According to PBEsol, the band of the symmetric C-H stretch of CH3 bonded to Si (one mode per cell) at the reacting site after the step SiH3CH3(g) → SiH2CH3* + H* (at the two atoms of one dimer (bare Ge and bare Ge)) on otherwise H-terminated Si(001)-2×1 (2.4 nm² surface cell) (remark: not checked against measurements; the product may have lower forms) has an out-of-plane IR intensity per cell of 0.4 km/mol.
According to rev-vdW-DF2, the band of the rock of CH3 bonded to Si (the lower in wavenumber of 2 such; one mode per cell) at the reacting site after the step O-H* + SiMe2(NMe2)2 → O-SiMe2(NMe2)* + HNMe2 on hydroxylated monoclinic HfO2(-111), with 2.3 terminal OH and 2.3 bridging OH per nm² (1.3 nm² cell) (remark: not checked against measurements; the product may have lower forms) has an out-of-plane IR intensity per cell of 0.0 km/mol.
At the PBEsol level, the band of the N-H stretch of NH bonded to Hf and N (one mode per cell) at the reacting site after the step O-HfCl3* + N2H4 → O-HfCl2(NHNH2)* + HCl (earlier: HfCl4 binds at O-H and loses Cl as HCl) on Q³ α-cristobalite SiO2(101) surface (4.9 SiOH nm⁻²) (1.6 nm² surface cell) (remark: not checked against measurements; the product may have lower forms) shows an out-of-plane IR intensity per cell of 4.4 km/mol.
At the r2SCAN+rVV10 level, the band of the wag of NH2 bonded to Al and N (one mode per cell) at the reacting site after the step N2H4(g) → N2H3* + H* (at two bonded surface atoms (bare Al and bare N)) on clean AlN(10-10) (1.2 nm² surface cell) (remark: not checked against measurements; the product may have lower forms) shows an out-of-plane IR intensity per cell of 31 km/mol.
At the rev-vdW-DF2 level, the band of the Hf-O stretch of O bonded to C and Hf (mixed with the motion of the slab's own bonds; one mode per cell) at the reacting site after the step O-H* + Hf(OMe)4 → O-Hf(OMe)3* + MeOH on hydroxylated α-Al2O3(0001), with 15.3 bridging OH per nm² (1.4 nm² cell) (remark: not checked against measurements; the product may have lower forms; less sure, as it couples to atoms that were held) shows an out-of-plane IR intensity per cell of 11 km/mol.
According to r2SCAN+rVV10, the band of the symmetric C-H stretch of CH3 bonded to Si (3 modes per cell) at the reacting site after the step O-H* + SiMe3(NMe2) → O-SiMe3* + HNMe2 on hydroxylated bixbyite In2O3(111) slab carrying 3.4 bridge-bonded OH per nm² (1.8 nm² surface cell) (remark: not checked against measurements; noisy force constants; the product may have lower forms) has an out-of-plane IR intensity per cell of 3.1 km/mol.
According to r2SCAN+rVV10, the band of the rock of SiH3 bonded to Si (2 modes per cell) at the reacting site after the step Si2H6(g) → Si2H5* + H* (at neighbouring atoms of two dimers in one row (bare Ge and bare Ge)) on Ge(001)-2×1 surface without adsorbates (2.6 nm² surface cell) (remark: not checked against measurements; this method's intensities are noisy on Si and Ge, and weak ones by twofold or more; the product may have lower forms) has an out-of-plane IR intensity per cell of 6.4 km/mol.
At the PBEsol level, the band of the Si-N stretch of NH2 bonded to Si (mixed with the motion of the slab's own bonds; one mode per cell) at the reacting site before the step N-H* + SiMe3Cl → N-SiMe3* + HCl on β-Si3N4(0001) covered with NH2 (6.0 nm⁻²) and NH (6.0 nm⁻²) (1.5 nm² surface cell) (remark: not checked against measurements; rough, from few k-points) shows an IR intensity per cell summed over both in-plane directions of 99 km/mol.
At the PBEsol level, the band of the bend of OH bonded to Zn (mixed with the torsion of OH2 bonded to Zn; 4 modes per cell) on hydroxylated wurtzite ZnO(10-10), with 3.0 terminal OH, 3.0 bridging OH and 3.0 H2O per nm² (1.3 nm² cell) (remark: not checked against measurements; rough, from few k-points) shows an IR intensity per cell summed over both in-plane directions of 310 km/mol.
At the rev-vdW-DF2 level, the band of the rock of CH2 bonded to C and S (mixed with the rock of CH3 bonded to C; one mode per cell) at the reacting site after the step EtSH → SEt* + H* (EtSH dissociates at a bond to H) on clean Co(0001) (0.8 nm² surface cell) (remark: not checked against measurements; the product may have lower forms) shows an out-of-plane IR intensity per cell of 0.0 km/mol.